Computed values

formula, system, theory, remark, "Fermi level above EV at which the stable charge state changes between -1 and -2, for a hydrostatic volume change of -1.5% [eV]", "Fermi level above EV at which the stable charge state changes between -1 and -2, for a hydrostatic volume change of +1.5% [eV]", "defect level E(-1/-2) − Ev, (001) biaxial strain of -2% [eV]", "defect level E(-1/-2) − Ev, (001) biaxial strain of +2% [eV]", "CTL (-1/-2) referenced to the valence band edge at -1% strain, uniaxial loading along [100] [eV]", "CTL (-1/-2) referenced to the valence band edge at +1% strain, uniaxial loading along [100] [eV]"
monoclinic hafnium dioxide, "Ta–Ca defect pair (Ta_Hf–Ca_Hf), in its lowest form at each charge", HSE06, the supercell may bias an open shell's anisotropy; not checked against measurements, 5.087, 4.982, 5.196, 4.910, 5.078, 4.975